SevenNet-0 (machine-learned potential) gives a neutral Te interstitial in HgZn4S3Te2 [Cm] (30-atom cell, from the pure elements) a defect formation energy of 1.99 eV.

LDA predicts that the point defect V_Ni^0 in tetragonal Y2CoNiB2N2 [P-4m2, #115] (32-atom supercell, elemental reference states) (remark: doubtful: it includes the strain energy of another functional's geometry) has a defect formation energy of 3.07 eV.

r²SCAN gives the point defect V_Al^0 (14-fold site) in tetragonal Ru5CoAl6 [P4/mmm, #123] (24-atom supercell, elemental reference states) a defect formation energy of 4.73 eV.

PET-OMat-S (machine-learned potential) gives the point defect Ni_P^0 in tetragonal MnNi5P [P4/mmm, #123] (28-atom supercell, elemental reference states) a defect formation energy of 3.32 eV.

r²SCAN+D3(BJ)-ATM gives the point defect V_Pd^0 in tetragonal Nb3Pd2 [I4/mmm, #139] (25-atom host supercell, Pd-rich regime) a defect formation energy of 2.97 eV.

AM05 predicts that the point defect Si_Mg^0 in cubic MgRh2Si [Fm-3m, #225] (32-atom supercell, elemental reference states) (remark: doubtful: it includes the strain energy of another functional's geometry) has a defect formation energy of 0.00 eV.

GGA-PBEsol predicts that the point defect B_i^0 in orthorhombic Cu14AlSn [Amm2, #38] (48-atom supercell, elemental reference states) has a defect formation energy of 1.61 eV.

PET-OMat-S (machine-learned potential) gives the point defect V_Al^0 (next to 1 As and 3 Sb) in trigonal In3Al3As5Sb [P3m1, #156] (36-atom supercell, elemental reference states) a defect formation energy of 2.32 eV.

GGA-PBEsol gives the point defect Ti_In^0 in orthorhombic Ti3InO [Cmcm, #63] (30-atom supercell, elemental reference states) a defect formation energy of 0.69 eV.

GGA-PBEsol predicts that the point defect Mg_Al^0 in monoclinic Mg6ZnAl [C2/m, #12] (32-atom supercell, elemental reference states) has a defect formation energy of 0.07 eV.

HSE06 predicts that the point defect V_C^0 in rhombohedral LiScC2O6 [R-3, #148] (30-atom supercell, elemental reference states) has a defect formation energy of 7.87 eV.

r²SCAN+rVV10 predicts that a neutral Co vacancy (next to 8 Co, 1 Mo and 3 Ta) in Ta2MoCo9 [P-3m1] (36-atom cell, from the pure elements) has a defect formation energy of 2.00 eV.

LDA predicts that the point defect V_P^0 in rhombohedral K4PtP2 [R-3m, #166] (28-atom supercell, elemental reference states) (remark: doubtful: it includes the strain energy of another functional's geometry) has a defect formation energy of 2.16 eV.

vdW-DF3-opt1 gives the point defect V_Ta^0 in tetragonal TaPd6Bi [P4/mmm, #123] (32-atom supercell, elemental reference states) (remark: doubtful: it includes the strain energy of another functional's geometry) a defect formation energy of 1.88 eV.

r²SCAN gives the point defect Ga_Fe^0 in tetragonal Hf2FeIr2CoGa2 [P-4m2, #115] (32-atom supercell, elemental reference states) (remark: doubtful) a defect formation energy of 0.20 eV.

GGA-PBEsol predicts that the point defect V_Cs^0 (6-fold site) in monoclinic Cs4Fe2O5 [C2/c, #15] (44-atom supercell, elemental reference states) (remark: not the ground state) has a defect formation energy of 1.63 eV.

HSE06 gives the point defect V_Br^0 (site 3 of 4) in a sheet of triniobium octabromide (Nb3Br8) (33-atom host supercell, Br-rich regime) (remark: doubtful: it includes the strain energy of another functional's geometry) a defect formation energy of 2.70 eV.

PET-OMAD-S (machine-learned potential) predicts that the point defect V_P^0 (site 2 of 4) in monoclinic ordered InP0.5As0.5 [Cm, #8] (32-atom supercell, elemental reference states) has a defect formation energy of 2.10 eV.

GGA-PBEsol predicts that a neutral Cd vacancy (site 5 of 6) in Cd3STe2 [P3m1] (48-atom cell, from the pure elements) (remark: doubtful) has a defect formation energy of 2.23 eV.

PET-OMAD-S (machine-learned potential) gives a neutral In-on-Zn antisite in Au2Zn2In [P4/mbm] (30-atom cell, from the pure elements) a defect formation energy of 0.37 eV.

r²SCAN+SOC predicts that a neutral B interstitial in Zr3NiAuCuAl3 [P3] (27-atom cell, from the pure elements) (remark: doubtful: it includes the strain energy of another functional's geometry) has a defect formation energy of 0.66 eV.

r²SCAN+SOC gives a neutral Cu vacancy (9-fold site) in Sr5Cu3 [Fmmm] (32-atom cell, Cu-rich) (remark: doubtful: it includes the strain energy of another functional's geometry) a defect formation energy of 0.54 eV.

r²SCAN+rVV10 gives the point defect Zr_i^0 in rhombohedral SnZrO3 [R-3, #148] (40-atom supercell, elemental reference states) a defect formation energy of -1.53 eV.

PET-OMat-S (machine-learned potential) predicts that the point defect V_Sn^0 (site 1 of 2) in trigonal ordered Rb0.5K0.5SnBi [P3m1, #156] (24-atom supercell, elemental reference states) has a defect formation energy of 1.22 eV.

PET-MAD-S 1.6 (machine-learned potential) predicts that the point defect V_Te^0 (next to 1 Hg and 3 Zn) in orthorhombic ordered Hg0.25Zn0.75Se0.25Te0.75 [Amm2, #38] (32-atom supercell, elemental reference states) has a defect formation energy of 1.88 eV.

GGA-PBEsol gives the point defect V_Sb^0 (site 1 of 6) in triclinic Ga7PSb6 [P1, #1] (28-atom supercell, elemental reference states) a defect formation energy of 2.65 eV.

BLYP gives a neutral In vacancy in Zr4InC2Se [P-6m2] (32-atom cell, from the pure elements) (remark: doubtful: it includes the strain energy of another functional's geometry) a defect formation energy of 1.90 eV.

MACE-MPA-0 (machine-learned potential) gives the point defect Au_Ni^0 in tetragonal Ni4AuGa3 [P4/mmm, #123] (32-atom supercell, elemental reference states) a defect formation energy of 1.03 eV.

rMS-RPBEl gives a neutral C vacancy (next to 2 Mo and 4 Ta) in Ta2Mo4C3 [C2/m] (27-atom cell, from the pure elements) (remark: doubtful: it includes the strain energy of another functional's geometry) a defect formation energy of 2.01 eV.

MS-B86bl gives the point defect Vac_Si^0 in orthorhombic V3SiC [Pnma, #62] (40-atom supercell, elemental reference states) (remark: doubtful: it includes the strain energy of another functional's geometry) a defect formation energy of 3.46 eV.

SevenNet-0 (machine-learned potential) predicts that a neutral Ni vacancy in IrNiCu2Al4 [Cmm2] (32-atom cell, from the pure elements) has a defect formation energy of 1.01 eV.

rev-vdW-DF2 predicts that a neutral Mo vacancy (next to 3 S and 3 Se) in Mo2SSe2Te [P3m1] (24-atom cell, from the pure elements) has a defect formation energy of 5.50 eV.